* adsorbate-free Ir (111) facet, surface Ir atom (bonded to H and 9 Ir; level with the adsorbate-free surface's top heavy atom; one of 2 alike) beside the adsorbed product of the step AlHMe2 → AlMe2* + H*, adsorption density 0.98 nm⁻²: RPBE ΔSCF on r²SCAN+rVV10 geometries (remark: its lab check passed, but had no case like this; the product may have lower forms) core-level Ir 4f7/2 binding energy (from the Fermi level, calibrated to one measured line) 60.35 eV, core-level Ir 4f7/2 binding-energy shift (relative to the substrate's own line) -0.46 eV